detailed balance with unit sticking on rev-vdW-DF2 run on SiHBr₃ on Mo(110) (remark: this method missed its lab check on binding energies; some starts fell apart, so it may be short-lived) finished: log10 of the desorption rate constant in s⁻¹ (200 °C) = 6.1, log10 of the desorption rate constant in s⁻¹ (300 °C) = 7.8, log10 of the desorption rate constant in s⁻¹ (400 °C) = 9.0
rev-vdW-DF2 run on the reaction Al(CH3)3* + TaCl5* → Al(CH3)3Cl* + TaCl4* on Al-terminated Al3Ta(110) (remark: this method missed its lab check; further bonds break past the saddle) finished: activation barrier from the separately adsorbed reactants = 0.52 eV
r2SCAN+rVV10 run on bis(1-dimethylamino-2-propoxo)nickel adsorbed on hydroxylated α-Al2O3(0001), with 15.3 bridging OH per nm², coverage 0.73 per nm², intact finished: net Bader charge on the adsorbate = 0.02 e, vacuum level shift on adsorption = -0.24 eV
r2SCAN+rVV10//rev-vdW-DF2 run on orthorhombic TiSi (Pnma, #62), (1 0 1) face, outer planes as cut: Si/TiSi/Ti/Ti at depths of 0.0/0.4/1.4/1.8 Å, axes: 6.5 × 3.6 × 5.0 Å (remark: not checked against measurements) finished: surface energy = 2.76 J/m2
r2SCAN + Landauer transport run on asymmetric 52.2° grain boundary (3 -4 0)/(2 -11 10) (Σ75) in CsCl-type RuAl (remark: this method missed its lab check on pure metals' clean boundaries) finished: specific resistance = 1.34 fΩ m², mean electron reflection probability (incident from the (3 -4 0) grain) = 64.5 %, mean electron reflection probability (incident from the (2 -11 10) grain) = 64.6 %, Landauer conductance per area = 0.4818 ×10¹⁵ S/m²
transition-state theory on r2SCAN+rVV10 run on SiOCH model surface of methylated a-SiO₂ (2.8 Si-CH₃/nm², 1.4 OH/nm²), Ge2H6 adsorbed, 1.45 nm² cell, gas at 10 Pa (remark: not checked against measurements; one patch of a glass that a learned potential made; the slab may have a lower form) finished: log10 of the equilibrium fractional coverage by the intact molecule, ignoring reactions (250 °C) = -8.4
LAK on r2SCAN geometries run on amorphous In-Ga-Zn oxide (In:Ga:Zn = 1:1:4), O atom (neighbours Ga at 1.87 Å (which has 4 O), Ga at 1.92 Å (4 O), Zn at 2.01 Å (4 O); 2.68 Å from the defect) at an O vacancy (charge +1; the missing O was bonded to 1 In, 1 Ga and 2 Zn; nearest metals Ga at 1.8 Å, Zn at 2.2 Å, In at 2.5 Å, Zn at 2.6 Å and Zn at 3.2 Å) (remark: a learned potential made the glass; this form is never the stable one in HSE06) finished: net s spin on the atom (in its PAW sphere) = 0.013 electrons, net p spin on the atom (in its PAW sphere) = 0.067 electrons
PBEsol on HSE06 geometries run on Si2N2O (Cmc21), O on N's site next to a vacancy of N, charge +1, spin 1/2, about C1 symmetry, nucleus: O with 2 Si at 1.61 to 1.64 Å, 1.61 Å from the atom with the most spin (remark: this charge is never the stable one) finished: isotropic ¹⁷O hyperfine coupling a = -32.7 MHz, axial ¹⁷O hyperfine coupling b (A∥ = a + 2b) = -11.3 MHz, quadrupole coupling eQVzz/h of ¹⁷O = -4.60 MHz, net spin on the atom (in its Voronoi cell) = 0.071 electrons
rev-vdW-DF2 run on I in place of one N atom 2.4 Å below the N-terminated ε-TaN(10-11) surface (remark: this method missed its lab check on pure metals; metastable, as the impurity lies over 1 eV lower away from the site) finished: substitution energy (I taken from gaseous HI minus ½ H2, N returned to gaseous NH3 minus 3/2 H2) = 10.00 eV, segregation energy (from the like site 4.8 Å deep, negative if this site is favored) = -0.54 eV
PBEsol on r2SCAN+rVV10 geometries run on vacancy-containing SrHfO₃ perovskite (1 Sr-site and 1 O-site vacancy in 8 formula units), lowest arrangement found, stress-free, space group Pm, pseudocubic axes a ≤ b ≤ c (remark: not checked against measurements) finished: mean Born effective charge of O along a = -2.72 e, mean Born effective charge of O along b = -2.74 e, mean Born effective charge of O along c = -2.56 e
HSE06//r2SCAN+rVV10 run on AlN(10-10), with one OH on each top Al and one H on each top N, after replacing 1.1 OH per nm² by F, reaction OH(surface) + 1/2 F2(g) → F(surface) + 1/2 O2(g) + 1/2 H2(g), 0.93 nm² cell (remark: not checked against measurements; the starting surface has a lower form) finished: mean reaction energy (from zero up to this coverage) = -0.75 eV
DFT-r2SCAN run on interstitial F in amorphous In-Ga-Zn oxide (In:Ga:Zn = 2:3:1), charge -1, as a fluoride ion, with F bonded to Ga at 1.99 Å, In at 2.10 Å (remark: a learned potential made the glass) finished: highest harmonic wavenumber of the defect's atoms, with the host held = 466 cm-1, Bader charge of that F = -0.80 e
r2SCAN + T-matrix and Boltzmann transport run on 3C-SiC, gadolinium replacing silicon, charge -1, no free-carrier scattering (remark: this method missed its lab check on dopants that give free carriers; the defect's scattering is probably a little low; rough, as it's largely extrapolated to long waves) finished: lattice thermal conductivity at 300 K (1e21 defects/cm³) = 48.2 W/(m K)
rev-vdW-DF2 run on Ge(111), with one H on each top Ge atom, band of the antisymmetric Hf-Cl stretch of Cl bonded to Hf (2 modes per cell) at the reacting site after the step Ge-H* + HfCl4 → Ge-HfCl3* + HCl, 1.2 nm² cell (remark: the product may have lower forms) finished: mean length of the stretching bonds = 2.308 Å
DD-r2SCAN run on InGaZnO4 (P2/m), Ga on Zn's site next to a vacancy of O, with its cations ordered, on the O site with 3 In + 1 Zn neighbours at a mean 2.12 Å, net spin 1 μB at charge +2 and 0 μB at charge +1, in a metastable form at charge +1 (remark: one charge is never the lowest (negative U); the pair isn't bound at some charges; one vibration describes it poorly; such values missed their lab check) finished: Huang Rhys factor (charge +2, from the geometry of charge +1) = 49, effective phonon energy (charge +2, along the +2/+1 configuration coordinate) = 30 meV, Huang Rhys factor (charge +1, from the geometry of charge +2) = 39, effective phonon energy (charge +1, along the +2/+1 configuration coordinate) = 23 meV, emission width at 0 K (hole capture at charge +1) = 0.42 eV
HSE06 on r2SCAN geometries run on amorphous In-Ga-Zn oxide (In:Ga:Zn = 1:4:1), Ga atom (neighbours O at 1.81, 1.81 and 1.87 Å; nearest metal Ga at 3.14 Å; 1.75 Å from the defect) with the most spin in its sphere at an O vacancy (charge +1; the missing O was bonded to 3 Ga; nearest metals Ga at 1.7 Å, Ga at 2.1 Å, Ga at 2.4 Å, Ga at 3.4 Å and In at 3.6 Å) (remark: not checked against measurements; a learned potential made the glass; this method's Ga and In couplings were 30 to 70% too small in two measured radicals; the isotropic part lacks core polarization; this form is never the stable one in HSE06) finished: isotropic ⁶⁹Ga hyperfine coupling = 1006 MHz, principal ⁶⁹Ga hyperfine value (smallest in size) = 953 MHz, principal ⁶⁹Ga hyperfine value (middle in size) = 954 MHz, principal ⁶⁹Ga hyperfine value (largest in size) = 1113 MHz
r2SCAN ΔSCF run on wurtzite GaN (P63mc), Ge on Ga's site, charge +1, atom: N with 1 Ge at 1.88 Å and 3 Ga at 1.99 to 2.00 Å, 1.9 Å from the defect (remark: such values missed their lab check) finished: core-level N 1s binding-energy shift (relative to the perfect crystal) = 0.94 eV, initial-state part of the N 1s shift (relative to the perfect crystal) = 0.97 eV, final-state (screening) part of the N 1s shift (relative to the perfect crystal) = -0.03 eV
transition-state theory on rev-vdW-DF2//r2SCAN+rVV10 run on clean Si(001)-2×1, reaction S (adatom) + Si (top layer) → S (top layer) + Si (adatom) (an adatom's exchange into the top layer), 2.36 nm² cell (remark: not checked against measurements; a bare dimer is flat rather than buckled in some state; its electronic state is in doubt) finished: log10 of the rate constant of crossing the barrier in s⁻¹ (400 °C) = 0.5, log10 of the rate constant of crossing the barrier in s⁻¹ (600 °C) = 3.4, log10 of the rate constant of crossing the barrier in s⁻¹ (800 °C) = 5.2, log10 of the rate constant of crossing the barrier in s⁻¹ (1000 °C) = 6.5
r2SCAN+rVV10 run on tetragonal P42/nmc phase of ZrO₂ with Sc on 6.25% of the cation sublattice, 1.56% of O sites vacant for charge compensation and a further 3.12% vacant without compensation, stress-free, one quasi-random Zr30Sc2O61 cell (remark: this method missed its lab check) finished: mean static permittivity (at fixed strain) = 40.9, lowest principal static permittivity (at fixed strain) = 20.3, middle principal static permittivity (at fixed strain) = 49.1, highest principal static permittivity (at fixed strain) = 53.4
DFT-r2SCAN run on cubic Al₃Sc (Pm-3m, #221), isolated 1.02 nm thick (100) slab, 5 atomic layers, both faces Al-terminated, with 6 F atoms/nm² adsorbed in an ordered layer on the top face, 300 K, current along [011] (remark: not checked against measurements) finished: ballistic conductance per width = 5.23 G₀/nm, ballistic conductance per cross-sectional area = 0.397 ×10¹⁵ S/m², ratio to the bulk's ballistic conductance per area = 0.695, ratio to the bulk's conductivity (at the same constant relaxation time) = 0.508, ratio to the clean film's ballistic conductance (along the same crystal direction) = 0.754
B2GP-PLYP-D3(BJ)//ωB97X-D3(BJ) run on electron-induced ion-pair dissociation of gaseous Mo(CO)(NH₃) into NH₃⁺ and Mo(CO)⁻ (remark: not checked against measurements; a ground state's spin is unsure) finished: thermochemical threshold energy at 0 K = 10.44 eV
r2SCAN molecular dynamics run on W(100) without adsorbates, one impact of a neutral 15 eV He atom, incident along the normal, on a line that passes 1.18 Å from W at the top and 1.37 Å from W 1.5 Å below the top, slab at 0 K (remark: one trajectory, not a mean) finished: greatest depth of the He (below the host's highest atom, negative above it) = 3.15 Å, closest approach of the projectile to any W atom = 1.24 Å, greatest recoil energy of any of the slab's W atoms = 2.03 eV
PBE0-D3(BJ) run on gas-phase reaction SnMe(OMe)3 → Sn(OMe)3 + Me finished: bond dissociation enthalpy at 298 K = 272.0 kJ/mol, reaction entropy at 298 K and 1 bar = 164 J/(mol K)
r2SCAN+rVV10//rev-vdW-DF2 run on dissociation of adsorbed CH₂C(N)CH₂O into adsorbed CH₂C(N)CHO and H on Cu(111) (remark: the same calculation in rev-vdW-DF2 missed its lab check) finished: activation barrier from the adsorbed reactant = 1.03 eV